Simulation summary

| Compound | Symmetry | Case | Theory | Remark | Result |
|---|---|---|---|---|---|
| TmMoO₄F | P2₁/c | - | HSE06 | - | electronic permittivity 3.38; refractive index 1.84; birefringence 0.048; reflectance below the gap 0.087; electronic polarisability 9.92 Å³ per formula unit |
| Zn₃MnFe₈O₁₆ | P4̄m2 | - | r2SCAN+U and HSE06 | - | elastic constant (C11) 291 GPa; elastic constant (C12) 106 GPa; elastic constant (C13) 148 GPa; elastic constant (C33) 251 GPa; elastic constant (C44) 91.4 GPa; elastic constant (C66) 50.2 GPa |
| Sr₁₀FeRu₄O₂₀ | I4/m | 300 K | r2SCAN+U | - | lattice thermal conductivity within one 100 nm grain (a) 2.7 W/(m K); lattice thermal conductivity within one 100 nm grain (b) 2.7 W/(m K); lattice thermal conductivity within one 100 nm grain (c) 2.2 W/(m K) |
| Sr2CaO3 | P-3m1 | - | r2SCAN | without LO-TO splitting | highest zone-center phonon frequency 477 cm-1 |